Simulation summary

LaPdCuSn2(0 1 0) (space group P21/m, no. 11), 8.9 Å film
functional: r2SCAN+SOC
work function φ: 4.1 eV

SrMg6La5, (001)-cut slab, about 8 Å thick ({110} on the underlying cubic axes)
functional: HSE06
work function φ: 3.4 eV

MnFeSn4(1 0 0) (space group I422, no. 97), 9.7 Å film
functional: PBEsol
work function φ: 4.4 eV

YIr4Ge6(1 0 0) (space group I-42m, no. 121), 9.9 Å film
functional: PBEsol
work function φ: 4.7 eV

CrPtNi3(1 0 0) (space group C2/m, no. 12), 12.7 Å film
functional: r2SCAN
work function φ: 4.5 eV

Zr2PtSi2 (space group Immm), (100) surface, 3.8 Å film
functional: HSE06
work function φ: 3.8 eV

1T-Ta2CS2 (space group P-3m1), sheet, 1 layer
functional: r2SCAN+rVV10
work function φ: 5.5 eV

Ca2PdCuAl4(0 1 0) (space group Amm2, no. 38), 6.2 Å film
functional: PBEsol
work function φ: 3.7 eV

Hf5Fe4Pd(1 1 0) (space group P4/mmm, no. 123), 8.7 Å film
functional: HSE06
work function φ: 4.3 eV

MoRu3Si2, (110)-cut slab, about 8 Å thick (on the ordered crystal's own axes)
functional: r2SCAN
work function φ: 4.8 eV

FeCr2S4(0 0 1) (space group C2/m, no. 12), 5.1 Å film
functional: r2SCAN
remark: doubtful: the result may have an error that comes from the set-up or the analysis
work function φ: 5.5 eV

Ba2CuZn(1 1 0) (space group Amm2, no. 38), 9.8 Å film
functional: PBEsol
work function φ: 2.5 eV

MgPtPd4(1 0 0) (space group Cmmm, no. 65), 5.9 Å film
functional: mBEEF
work function φ: 4.9 eV

Hf2Mo3Si4(0 1 0) (space group P21/c, no. 14), 6.7 Å film
functional: r2SCAN+SOC
work function φ: 3.8 eV

L12 TaRh3(1 1 1), 8.9 Å film
functional: r2SCAN
work function φ: 4.9 eV

HfZrTi2N4 (space group R-3m), (11-20) surface, 6.2 Å film
functional: r2SCAN
work function φ: 3.0 eV

MgYRh(10-10) (space group P-62m, no. 189), 12.5 Å film
functional: r2SCAN+SOC
work function φ: 3.0 eV

ordered Ti2Ge0.5Si0.5(1 0 1) (space group P4/mcc, no. 124), 3.9 Å film
functional: r2SCAN+SOC
work function φ: 3.8 eV

RhAl3(0001) (space group P63/mmc, no. 194), 11.6 Å film
functional: HSE06
work function φ: 3.9 eV

Ni4Zn, (110)-cut slab, about 12 Å thick ({210} on the underlying cubic axes)
functional: BEEF-vdW
work function φ: 4.7 eV

Au3Ag2(1 1 0) (space group P4/m, no. 83), 4.5 Å film
functional: LDA
work function φ: 4.8 eV

Ti3TaIn2C2 (space group P3m1), (11-20) surface, 6.2 Å film
functional: HSE06
work function φ: 3.5 eV

ScAgAs2, (101)-cut slab, about 11 Å thick (on the ordered crystal's own axes)
functional: PBEsol
work function φ: 3.5 eV

Y3C(11-20) (space group R-3m, no. 166), 3.5 Å film
functional: r2SCAN
work function φ: 2.5 eV